DFT results

When Zn on Si's site next to interstitial Co in diamond cubic Si [Fd-3m] (net spin 1 μB at charge 0 and 2 μB at charge -1) is calculated with DFT-r2SCAN (remark: the spin is unsure; this method missed its lab check), the (0/-) charge transition level above the VBM is 0.24 eV and the (0/-) charge transition level below the CBM is 0.54 eV.
When F on Se's site in free-standing monolayer WSe2 (2H) under 2% biaxial tension is calculated with r²SCAN+rVV10 (remark: the carrier is lower when delocalised; such values missed their lab check), the (0/-) charge transition level above the VBM is 1.82 eV, the (0/-) charge transition level below the CBM is -0.36 eV and the absolute (0/-1) transition level (vacuum level = 0) is -3.62 eV.
When Mg on Zr's site next to Y on Zr's site in monoclinic ZrO2 [P21/c] (in its lowest form at each charge) is calculated with DD-r²SCAN (remark: its two charges lie on unlike sites or axes; not checked against measurements), the (0/-) charge transition level above the VBM is 1.44 eV, the ∂(ε(0/-1) − E_VBM)/∂P is 3 meV/GPa and the d[E_C − ε(0/-1)]/dP is -1 meV/GPa.
We ran DD-RSH-CAM on Mg in an interstitial position in luzonite Ga3AlAs4 (chemically ordered alloy) (remark: a lower state may be missing; the guest may have taken a host atom's site; this method missed its lab check) and found that its (2+/0) charge transition level above the VBM is 1.23 eV and its (2+/0) charge transition level below the CBM is 0.66 eV.
We ran DFT-HSE06 on substitutional Re on the C site in orthorhombic Si2CN4 [Aea2] (remark: spin-orbit coupling matters here, and is left out; less sure for a partly filled d or f shell; a charge may not be stable; the host's gap may be too narrow) and found that its (+/0) charge transition level above the VBM is 2.32 eV, its (+/0) charge transition level below the CBM is 3.47 eV, its (0/-) charge transition level above the VBM is 2.53 eV and its (0/-) charge transition level below the CBM is 3.25 eV.
When substitutional In on the Al site in alpha-Al2O3 [R-3c] (net spin moment: 1 μB for charge +1, 0 μB for charge 0) is calculated with DFT-r2SCAN (remark: one charge would lose its carrier to a band; depends on the cell's size; this method missed its lab check), the (+/0) charge transition level above the VBM is -0.10 eV and the (+/0) charge transition level below the CBM is 7.25 eV.
We ran HISS on substitutional Ru on the Ga site in CuAu-I ordered InGaAs2 [P-4m2] (net spin moment: 0 μB for charge +1, 1 μB for charge 0) (remark: this method missed its lab check) and found that its (+/0) charge transition level above the VBM is 0.43 eV and its (+/0) charge transition level below the CBM is 0.51 eV.
We ran DFT-HSE06 on interstitial C in Bi3SbTe6 [R-3m] (an ordered alloy) (remark: a lower state may be missing; spin-orbit coupling matters here, and is left out; a charge may not be stable; this method missed its lab check) and found that its (4+/+) charge transition level above the VBM is 0.23 eV and its (4+/+) charge transition level below the CBM is 0.49 eV.
We ran r²SCAN+rVV10 with HSE06 band edges on B in an interstitial position in CdTe (remark: a lower state may be missing; spin-orbit coupling matters here, and is left out; a charge may not be stable) and found that its (+/0) charge transition level above the VBM is 1.52 eV, its (+/0) charge transition level below the CBM is 0.05 eV, its (0/-) charge transition level above the VBM is 1.54 eV and its (0/-) charge transition level below the CBM is 0.03 eV.
When Au in an interstitial position in cubic Ga7AlAs8 [F-43m] (chemically ordered alloy) is calculated with DFT-HSE06 (remark: a lower state may be missing; spin-orbit coupling matters here, and is left out; less sure for a partly filled d or f shell; this method missed its lab check), the (+/-) charge transition level above the VBM is 1.24 eV and the (+/-) charge transition level below the CBM is 0.24 eV.
We ran DFT-HSE06 on substitutional As on the Ga site in tetragonal GaAlSb2 [P-4m2] (chemically ordered alloy) (remark: a charge may not be stable; spin-orbit coupling matters here, and is left out) and found that its (2+/+) charge transition level above the VBM is 0.14 eV and its (2+/+) charge transition level below the CBM is 0.95 eV.
When substitutional Rh on the In site in cubic InAl3As4 [P-43m] (chemically ordered alloy) is calculated with DD-RSH-CAM (remark: less sure for a partly filled d or f shell; a charge may not be stable), the (2+/+) charge transition level above the VBM is 0.08 eV, the (2+/+) charge transition level below the CBM is 2.17 eV, the (-/2-) charge transition level above the VBM is 2.12 eV and the (-/2-) charge transition level below the CBM is 0.14 eV.